DFT results

1. amorphous phase of In-Ga-Zn-O with 1:4:1 cation stoichiometry, O atom (neighbours Ga at 1.90 Å (which has 4 O), Ga at 1.91 Å (3 O), Zn at 2.07 Å (3 O), Zn at 2.20 Å (4 O); 2.7 Å from the defect) at an O vacancy holding one H (charge 0; as H on metal; the missing O was bonded to 1 In, 1 Ga and 2 Zn; nearest metals Zn at 1.7 Å, Zn at 1.9 Å, Ga at 2.2 Å, In at 2.4 Å and Ga at 3.5 Å): HSE06 on r2SCAN geometries (remark: a learned potential made the glass; this form is never the stable one in HSE06) s-orbital spin population in the atom's PAW sphere 0.009 electrons, p contribution to the atom's net spin in its projector augmented-wave (PAW) sphere 0.052 electrons